DFT results

Crystal & Method & Remark & Shortest Si(adsorbate)–Si(surface) bond length [angstrom] & Nearest surface Sc distance from adsorbate Si [angstrom] & Adsorbate Si–H bond length [angstrom] & Adsorbate Si–Br bond length [angstrom] \\
\hline
SiHBr adsorbed on the ScSi (010) face terminated by scandium and silicon (c axis shortest, b axis longest) & rev-vdW-DF2 & some starts fell apart, so it may be short-lived & 2.48 & 2.88 & 1.61 & 2.39 \\